Formula, Symmetry, System, Theory, Remark, Result, observed
triclinic GaHg2NaS4, No. 1, -, DFT-LDA, doubtful: it includes the strain energy of another functional's geometry, E_form -0.62 eV per atom, -
tetragonal Ga2AuCoLa, No. 129, -, r2SCAN+rVV10, -, electronic density of states near the Fermi level (within about 0.2 eV) 0.806 states/eV per atom, -
Sr4ZnCdSi4O2S12, P-4, -, DFT (PBEsol), -, E_form -1.53 eV per atom, -
orthorhombic RhIrV2, No. 65, +3.6% shear strain between [100] and [001], HISS, -, electronic density of states near the Fermi level (within about 0.2 eV) 0.158 states/eV per atom, -
orthorhombic Co8InGeAl6, No. 69, -, MACE-MPA-0 (machine-learned potential), without LO-TO splitting, top zone-centre optical mode 351 1/cm, -
monoclinic VTi2ZrC4, No. 12, -3.6% biaxial strain in the (001) plane, DFT (PBEsol), "doubtful: the average over energy may be far from the value at the Fermi level itself, and can even change the other way", electronic density of states near the Fermi level (within about 0.2 eV) 0.281 states/eV per atom, -
monoclinic ReMoTaSe6, No. 8, +2.25% shear strain between [001] and [010], SevenNet-0+D3(BJ) (machine-learned potential), -, strain energy 0.445 meV per atom; σ_shear 0.311 GPa, -
orthorhombic Al8Ni2Rh4PtIr, No. 44, -, AM05, -, electronic density of states near the Fermi level (within about 0.4 eV) 0.459 states/eV per atom, -
orthorhombic Zn3IrZr4, No. 47, -, DFT (r2SCAN), doubtful: it relaxed to a cell whose proportions differ from the given one's by over 8%, V/N 18.2 Å^3/atom, -
KAgC2N2, R-3m, -3% uniaxial strain along [1-100], TASK, doubtful, direction-averaged hole mass m_h (harmonic mean) 3.337 m₀, -
tetragonal FeCaSrGeO6, No. 131, -, hybrid DFT (HSE06), -, calculated electronic band gap 0.00 eV, -
hexagonal BP (boron phosphide), No. 194, -, DFT (r2SCAN), -, conduction-band effective mass 0.43 m₀, "BP (zincblende, F-43m): electron mass 0.67 m_e (300 K)"
Mo2IrCo5, Amm2, +1.5% shear strain between [010] and [100], DFT (PBEsol), -, electronic density of states near the Fermi level (within about 0.2 eV) 0.843 states/eV per atom; spin polarisation near the Fermi level 4.49 %; largest single-site spin moment (m_max) 0.551 μB; strain energy 1.081 meV per atom; σ_shear 1.963 GPa, -
CaMgSi2P4, I-4, -, DFT (PBEsol), -, calculated electronic band gap 1.00 eV, -
monoclinic B4N2PSb, No. 8, "-3% biaxial strain in the (100) plane, other dimensions held", rev-vdW-DF2, doubtful, strain energy 28.83 meV per atom, -
3R-copper indium oxide, -, +3.38% shear strain between [0001] and [11-20], DFT (r2SCAN), -, strain energy 0.922 meV per atom; σ_shear 0.642 GPa, -